DFT results

## amorphous In-Zn oxide (In:Zn = 1:2), Zn atom (bonded to 5 O; to 4 O without the defect; 3.44 Å from the defect) at interstitial H (charge -1; as H on metal; nearest metals In at 1.8 Å, Zn at 1.9 Å, Zn at 2.1 Å, In at 2.9 Å and In at 2.9 Å)
HSE06 on r2SCAN geometries results
remark: such values missed their lab check; a learned potential made the glass; usually not the lowest form at this charge
zinc-67 quadrupolar coupling C_Q: -18.7 MHz

## amorphous Ga-Zn oxide (Ga:Zn = 1:5), O atom (bonded to 1 Ga and 2 Zn; 2.87 Å from the defect) at an O vacancy (charge 0; the missing O was bonded to 1 Ga and 3 Zn; nearest metals Zn at 1.5 Å, Zn at 1.6 Å, Zn at 1.6 Å, Ga at 2.6 Å and Zn at 3.2 Å)
HSE06 on r2SCAN geometries results
remark: such values missed their lab check; a learned potential made the glass; the sign means little, as η is near 1
¹⁷O QCC (C_Q): 4.98 MHz